Formula  Space group  Theory  Result
La2YScSe6  P21/c  r²SCAN+rVV10 shifted to the HSE06 gap  n (λ = 589 nm, E at 52° to a) 2.90; n at 589 nm along the indicatrix axis 19° from the crystallographic c axis 2.91; refractive index n_b at 589 nm 3.01
PtGeSe3  C2/m  DFT-HSE06  theoretical E_g (direct) 1.40 eV; theoretical E_g (with SOC) 1.34 eV; theoretical lowest direct bandgap including spin-orbit interaction 1.34 eV